DFT results

crystal, case, functional, remark, result
neutral Si–N hydrolysis of Si(NHSiH3)3-NH2 (Si3N4 cluster model) in water, "+3 explicit H2O, pure H2O, associative", ωB97M-V/C-PCM//B3LYP-D4, this method missed its lab check; ωB97M-V's Si-N barriers are far below those from measured etch rates, "Gibbs energy barrier at 25 °C (largest rise from the reactants or any minimum reached first) 94.1 kJ/mol; log10 of the Eyring rate per bond in s⁻¹ (25 °C, in pure water) -3.7"
water-induced Si–O bond scission in aqueous Si(OH)3-OSiH3 (a molecular model of SiO2), "6 additional explicit water molecules, pure water, associative pathway, not the lowest one found", r2SCAN-D4/SMD//B3LYP-D4, this method missed its lab check, Gibbs energy barrier at 25 °C (largest rise from the reactants or any minimum reached first) 63.8 kJ/mol
F⁻-induced Si–O bond scission in the SiO2 model cluster SiF3-OSi(OH)2F in water, "3 additional explicit water molecules, 1 M etchant, associative mechanism", r2SCAN-D4/SMD//B3LYP-D4, this method missed its lab check, "Gibbs energy barrier at 25 °C (largest rise from the reactants or any minimum reached first) 37.4 kJ/mol; log10 of the Eyring rate per bond in s⁻¹ (25 °C, 1 mol/L of etchant) 6.2"
Si–Si bond oxidation by H2O2 in the presence of HCl in water (Si(SiH3)F2-SiH3 cluster model of Si), "microsolvated by 3 additional waters, 1 M etchant with its components preassociated, oxidation via a stepwise route", r2SCAN-D4/SMD//B3LYP-D4, this method missed its lab check, "Gibbs energy barrier at 25 °C (largest rise from the reactants or any minimum reached first) 42.3 kJ/mol; log10 of the Eyring rate per bond in s⁻¹ (25 °C, 1 mol/L of preassociated etchant) 5.4"
the aqueous cleavage of the Ge-H bond of GeH(SiH3)F-H (a cluster model of SiGe) by OH⁻, "3 further explicit waters, etchant at 1 mol/L, associative path", r2SCAN-D4/SMD//B3LYP-D4, this method missed its lab check; ωB97M-V's barriers for Ge and SiGe are far above those from measured etch rates, "Gibbs energy barrier at 25 °C (largest rise from the reactants or any minimum reached first) 87.0 kJ/mol; log10 of the Eyring rate per bond in s⁻¹ (25 °C, 1 mol/L of etchant) -2.4"
oxidation of the Si–H bond in the silicon cluster model Si(SiH3)3–H by HO2⁻ in aqueous solution, multistep oxidation in 1 M etchant with 3 extra explicit solvent waters, r2SCAN-D4/SMD//B3LYP-D4, this method missed its lab check, "Gibbs energy barrier at 25 °C (largest rise from the reactants or any minimum reached first) 45.5 kJ/mol; log10 of the Eyring rate per bond in s⁻¹ (25 °C, 1 mol/L of etchant) 4.8"
the aqueous cleavage of the Si-N bond of Si(NHSiH3)2(OH)-NHSiH3 (a cluster model of silicon nitride) by acid hydrolysis with H3O⁺, "3 further explicit waters, etchant at 1 mol/L, associative path", ωB97M-V/C-PCM//B3LYP-D4, this method missed its lab check; ωB97M-V's Si-N barriers are far below those from measured etch rates, "Gibbs energy barrier at 25 °C (largest rise from the reactants or any minimum reached first) 42.9 kJ/mol; log10 of the Eyring rate per bond in s⁻¹ (25 °C, 1 mol/L of etchant) 5.3"
hydrolytic Si–O cleavage facilitated by aqueous F⁻ in a SiF3-OSiH3 cluster representing SiO2, "3 additional explicit water molecules, 1 M etchant, associative mechanism", r2SCAN-D4/SMD//B3LYP-D4, this method missed its lab check, "Gibbs energy barrier at 25 °C (largest rise from the reactants or any minimum reached first) 54.7 kJ/mol; log10 of the Eyring rate per bond in s⁻¹ (25 °C, 1 mol/L of etchant) 3.2"
reaction of aqueous HF with Si(SiH3)3-H (a cluster model of silicon) that breaks the Si-H bond, "with 3 extra water molecules treated explicitly, 1 mol L⁻¹ etchant, direct pathway involving no adduct", PBE0-D3(BJ)/SMD//B3LYP-D4, this method missed its lab check, "Gibbs energy barrier at 25 °C (largest rise from the reactants or any minimum reached first) 106.4 kJ/mol; log10 of the Eyring rate per bond in s⁻¹ (25 °C, 1 mol/L of etchant) -5.9"
ethylenediamine-promoted hydrolytic cleavage of the Si–N bond of Si(NHSiH3)2(OH)-NHSiH3 (a cluster representing silicon nitride) in water, "3 additional explicit water molecules, 1 M etchant, associative mechanism", r2SCAN-D4/SMD//B3LYP-D4, this method missed its lab check; ωB97M-V's Si-N barriers are far below those from measured etch rates, "Gibbs energy barrier at 25 °C (largest rise from the reactants or any minimum reached first) 60.0 kJ/mol; log10 of the Eyring rate per bond in s⁻¹ (25 °C, 1 mol/L of etchant) 2.3"
aqueous oxidation of the Si-Si bond of SiH3-SiH3 (a cluster model of silicon) by H2O2 with H3O⁺, "one-step oxidation mechanism, with 3 additional explicit waters, etchant as a preformed complex at 1 M", LC-ωPBE-D3(BJ)/SMD//B3LYP-D4, this method missed its lab check, "Gibbs energy barrier at 25 °C (largest rise from the reactants or any minimum reached first) 154.4 kJ/mol; log10 of the Eyring rate per bond in s⁻¹ (25 °C, 1 mol/L of preassociated etchant) -14.3"
"solution-phase oxidation by HO2⁻ of the Si–Ge linkage in SiH3–GeH3 (a cluster mimicking SiGe, with water as solvent)", multistep oxidation in 1 M etchant with 3 extra explicit solvent waters, LC-ωPBE-D3(BJ)/SMD//B3LYP-D4, this method missed its lab check; ωB97M-V's barriers for Ge and SiGe are far above those from measured etch rates, "Gibbs energy barrier at 25 °C (largest rise from the reactants or any minimum reached first) 72.3 kJ/mol; log10 of the Eyring rate per bond in s⁻¹ (25 °C, 1 mol/L of etchant) 0.1"
aqueous-phase H3O⁺-mediated hydrolysis of the Si–N linkage in hydrogen-rich nitride or polysilazane modeled as the SiH(NH2)2-NHSiH3 cluster, "3 additional explicit water molecules, 1 M etchant, associative mechanism", PBE0-D3(BJ)/SMD//B3LYP-D4, "this method missed its lab check; probably overstates the barrier, as another protonated group would leave first; another path, with a much lower barrier, may be taken instead; ωB97M-V's Si-N barriers are far below those from measured etch rates", "Gibbs energy barrier at 25 °C (largest rise from the reactants or any minimum reached first) 53.4 kJ/mol; log10 of the Eyring rate per bond in s⁻¹ (25 °C, 1 mol/L of etchant) 3.4"
"breaking of the In-N bond in a cluster model of InN, InCl2(H2O)-NH2, on reaction with HCl in the aqueous phase", "3 additional explicit water molecules, 1 M preassociated etchant, incoming ligand binds to the metal first", ωB97M-V/C-PCM//B3LYP-D4, "this method missed its lab check; the metal has fewer neighbors than in many solids, so may react far more easily than its film; the metal may hold too few waters; ωB97M-V's barriers on metals are below measured ones", "Gibbs energy barrier at 25 °C (largest rise from the reactants or any minimum reached first) 52.0 kJ/mol; log10 of the Eyring rate per bond in s⁻¹ (25 °C, 1 mol/L of preassociated etchant) 3.7"
H2PO4⁻-promoted Si–O bond hydrolysis of the SiO2 cluster model Si(OH)2F-OSiH3 in water, "3 additional explicit waters, etchant concentration 1 mol/L, associative mechanism, alternative to the lowest-energy path located", ωB97M-V/C-PCM//B3LYP-D4, this method missed its lab check, Gibbs energy barrier at 25 °C (largest rise from the reactants or any minimum reached first) 54.3 kJ/mol
Ge–Si bond oxidation in GeH3-SiH3 (SiGe cluster model) by aqueous H2O2, multistep oxidation in 1 M etchant with 3 extra explicit solvent waters, ωB97M-V/SMD//B3LYP-D4, this method missed its lab check; ωB97M-V's barriers for Ge and SiGe are far above those from measured etch rates, "Gibbs energy barrier at 25 °C (largest rise from the reactants or any minimum reached first) 137.8 kJ/mol; log10 of the Eyring rate per bond in s⁻¹ (25 °C, 1 mol/L of etchant) -11.3; log10 of the second-order Eyring rate constant per bond in L mol⁻¹ s⁻¹ (25 °C, dilute limit) -11.3"